When Fe3Co4Ge2 [P-3m1, trigonal] is calculated with r²SCAN, the volumetric mass density is 8.77 g/cc, the decomposition energy ΔEd (compound minus competing phases) is 5 meV per atom, the cohesive energy Ec is 4.71 eV atom⁻¹ and the density of states at the Fermi level is 0.22 per eV per atom. When TbBiV2O8 [I-4m2, tetragonal] is calculated with HSE06, the volumetric mass density is 5.98 g/cc and the decomposition energy ΔEd (compound minus competing phases) is 4 meV per atom. We ran r²SCAN+rVV10 on LiHg2AlTe4 [Pmn21, orthorhombic] and found that its volumetric mass density is 6.10 g/cc, its decomposition energy ΔEd (compound minus competing phases) is 7 meV per atom and its cohesive energy Ec is 2.58 eV atom⁻¹. When Ag8H [Fm-3m, cubic] (spin polarisation off) is calculated with r²SCAN, the volumetric mass density is 10.15 g/cc, the cohesive energy Ec is 2.73 eV atom⁻¹ and the density of states at the Fermi level is 0.249 per eV per atom. When NiAs-type titanium arsenide is calculated with r²SCAN, the volumetric mass density is 5.78 g/cc, the decomposition energy ΔEd (compound minus competing phases) is 7 meV per atom, the cohesive energy Ec is 4.83 eV atom⁻¹ and the density of states at the Fermi level is 0.80 per eV per atom. We ran GGA-PBEsol on HfIrGe [Pnma] and found that its volumetric mass density is 15.15 g/cc, its decomposition energy ΔEd (compound minus competing phases) is -83 meV per atom and its density of states at the Fermi level is 0.62 per eV per atom. We ran r²SCAN+rVV10 on zinc-blende GaSb [F-43m] and found that its volumetric mass density is 5.59 g/cc, its decomposition energy ΔEd (compound minus competing phases) is -206 meV per atom and its cohesive energy Ec is 3.12 eV atom⁻¹. Measurements on it find a density of 5.62 g/cm³ (zincblende) and a cohesive energy of 139 kcal/mol (four-coordinate structure). We ran r²SCAN on Hg8Cd7ReTe8S8 [P1] and found that its volumetric mass density is 6.65 g/cc, its decomposition energy ΔEd (compound minus competing phases) is 200 meV per atom, its cohesive energy Ec is 2.18 eV atom⁻¹ and its density of states at the Fermi level is 0.12 per eV per atom.